Calculated properties

A Ga atom (bonded to 4 O; 2.70 Å from the defect) at interstitial H (charge +1; as a hydroxyl; nearest metals In at 2.6 Å, Zn at 2.6 Å, Ga at 2.7 Å, In at 2.8 Å and Zn at 2.8 Å) in underdense amorphous InGaZnO₄ of density 5.24 g/cm³ was studied in HSE06 on r2SCAN geometries (remark: such values missed their lab check; a learned potential made the glass; the sign means little, as η is near 1), where its ⁷¹Ga QCC (C_Q) equals 16.4 MHz.